Computed values

Sc4HfZrN4 (space group C2/m)
functional: PET-OMat-S (machine-learned potential)
energy of formation: -1.56 eV/atom

orthorhombic Ga<sub>5</sub>PN<sub>3</sub>Sb (space group Imm2, orthorhombic)
functional: optPBE-vdW
energy of formation: -0.15 eV/atom

tetragonal Ca<sub>4</sub>GeAs (space group P4/mmm, tetragonal)
functional: r2SCAN meta-GGA
energy of formation: -0.93 eV/atom

tetragonal MoPtNi<sub>2</sub> (space group I-4m2, tetragonal)
functional: DFT-LDA
remark: doubtful: it includes the strain energy of another functional's geometry
energy of formation: -0.21 eV/atom

tetragonal La<sub>2</sub>ScZn (space group P4mm, tetragonal)
functional: PET-OMat-S (machine-learned potential)
energy of formation: -0.13 eV/atom

tetragonal La<sub>4</sub>Sn<sub>3</sub>PbO<sub>4</sub> (space group I4mm, tetragonal)
functional: DFT (PBEsol)
energy of formation: -2.22 eV/atom

cubic V<sub>6</sub>ZnSb (space group Pm-3, cubic)
functional: HSE06 hybrid DFT
energy of formation: -0.09 eV/atom

tetragonal MoCuAl<sub>2</sub> (space group P4/mmm, tetragonal)
functional: RPA@PBEsol
remark: doubtful: it includes the strain energy of another functional's geometry
energy of formation: -0.23 eV/atom

tetragonal V<sub>2</sub>Co<sub>3</sub> (space group I4/mmm, tetragonal)
functional: DFT-LDA
energy of formation: -0.15 eV/atom

beta-MoSi<sub>2</sub> (space group P6<sub>2</sub>22, hexagonal)
functional: DFT-LDA
energy of formation: -0.50 eV/atom
experiment: MoSi2 (I4/mmm): formation enthalpy = -132 kJ/mol

monoclinic ordered Zn<sub>0.25</sub>Hg<sub>0.75</sub>S<sub>0.25</sub>Se<sub>0.25</sub>Te<sub>0.5</sub> (space group Cm, monoclinic)
functional: MS2
remark: doubtful: it includes the strain energy of another functional's geometry
energy of formation: -0.23 eV/atom

RuPd (space group P-3m1)
functional: r²SCAN+rVV10
energy of formation: 0.05 eV/atom

rhombohedral La<sub>2</sub>Au (space group R-3m, rhombohedral)
functional: DFT (PBEsol)
energy of formation: -0.36 eV/atom

orthorhombic W<sub>3</sub>Zn<sub>2</sub>CdGe<sub>6</sub> (space group Fmmm, orthorhombic)
functional: HSE06 hybrid DFT
energy of formation: 0.53 eV/atom

monoclinic Cu<sub>2</sub>ZnAl<sub>2</sub>Se<sub>5</sub> (space group Cm, monoclinic)
functional: optPBE-vdW
energy of formation: -0.67 eV/atom

orthorhombic ordered Sc<sub>0.4</sub>Ga<sub>0.6</sub>N (space group Imm2, orthorhombic)
functional: DFT (PBEsol)
energy of formation: -0.98 eV/atom

trigonal Pb<sub>6</sub>STe<sub>5</sub> (space group P-3m1, trigonal)
functional: r²SCAN+rVV10+SOC
energy of formation: -0.43 eV/atom

trigonal ZrMoS<sub>3</sub>Te (space group P3m1, trigonal)
functional: DFT-LDA
energy of formation: -0.92 eV/atom

orthorhombic Ga<sub>2</sub>BAs<sub>3</sub> (space group Imm2, orthorhombic)
functional: DFT-LDA
remark: doubtful: it includes the strain energy of another functional's geometry
energy of formation: -0.11 eV/atom

MgAu2S4 (space group I41/a)
functional: r2SCAN meta-GGA
energy of formation: -0.52 eV/atom

monoclinic SrAg<sub>2</sub>SiSTe<sub>3</sub> (space group Cm, monoclinic)
functional: BEEF-vdW
energy of formation: -0.58 eV/atom

KBiTe2 (space group R3m)
functional: DFT (PBEsol)
energy of formation: -0.59 eV/atom

TaRuSb (space group F-43m)
functional: RPA@r²SCAN
energy of formation: -0.43 eV/atom

tetragonal Ti<sub>3</sub>WIn<sub>2</sub> (space group P4/mmm, tetragonal)
functional: HSE06 hybrid DFT
remark: doubtful: it includes the strain energy of another functional's geometry
energy of formation: -0.19 eV/atom